First-principles data

Measurements on SrSe (Fm-3m) find a bulk modulus of 46.7 GPa (298 K, isothermal). GGA-PBE gives rock salt SrSe [Fm3̄m, #225] a bulk modulus of 41 GPa.
GGA-PBEsol predicts that the (311) surface of CaCl2 [Fm-3m] (10.0 Å film) has a mean distance to the nearest neighbour of 2.646 Å, a distance between the film's outermost nuclei of 10.01 Å and a shortest distance between two atoms of 2.587 Å.
GGA-PBEsol predicts that a neutral B interstitial in YNi2B2C [I4/mmm] (30-atom cell, from the pure elements) has a formation energy of 1.41 eV.
GGA-PBE predicts that the (010) surface of Li2AgBr3 [C2/m] (6.0 Å film) has a mean distance to the nearest neighbour of 2.619 Å, a distance between the film's outermost nuclei of 3.943 Å and a shortest distance between two atoms of 2.477 Å.
RPBE predicts that the tetragonal KMgAs (100) surface [P4/nmm, #129] (6.9 Å thick layer) has an electron affinity of 2.54 eV.
GGA-PBE gives the monoclinic W₃Ge₂Si₄ (100) surface [C2/m, #12] (17.8 Å thick layer) (remark: doubtful: it includes the strain energy of another functional's geometry) a surface energy of 2.16 J/m².
MACE-MPA-0 (machine-learned potential) predicts that the tetragonal GaAl₂As₃ (100) surface [I4̄m2, #119] (6.0 Å thick layer) has a surface energy of 0.63 J/m².
PET-MAD-S 1.6 (machine-learned potential) gives the tetragonal InAlN₂ (110) surface [I4̄2d, #122] (10.0 Å thick layer) a surface energy of 1.94 J/m².
LDA gives an oxygen substitutional on nitrogen in hexagonal HfTaN₂ [P6̄m2, #187] (substituted fraction x = 1/18) a substitution energy of -0.97 eV.
LDA predicts that the thortveitite-type In₂Ge₂O₇ (110) surface (15.7 Å thick layer) (remark: doubtful: it includes the strain energy of another functional's geometry) has a surface energy of 1.19 J/m².
GGA-PBE predicts that the monoclinic FePtSi₂ (001) surface [P2₁, #4] (4.7 Å thick layer) (remark: doubtful: it includes the strain energy of another functional's geometry) has a surface energy of 1.01 J/m².
r²SCAN gives a freestanding sheet of W₂Te₃S a formation energy of -0.26 eV per atom.